HSE06 on r2SCAN geometries predicts that an O atom (bonded to 2 In and 1 Ga at 1.88 to 2.15 Å) in amorphous In-Ga oxide (In:Ga = 1:5) (defect-free, quenched sample 3) (remark: such values missed their lab check; a learned potential made the glass) has a nuclear quadrupole coupling constant C_Q of ¹⁷O of 5.78 MHz.
HSE06 on r2SCAN geometries gives an O atom (bonded to 3 Ga; 3.34 Å from the defect) at an O vacancy (charge +2; the missing O was bonded to 3 Ga; nearest metals Ga at 1.9 Å, Ga at 2.2 Å, Ga at 2.6 Å, In at 2.8 Å and Ga at 3.1 Å) in amorphous oxide of In and Ga in the atomic ratio 1:2 (remark: such values missed their lab check; a learned potential made the glass; includes a lasting rearrangement of the glass) a nuclear quadrupole coupling constant C_Q of ¹⁷O of 5.45 MHz.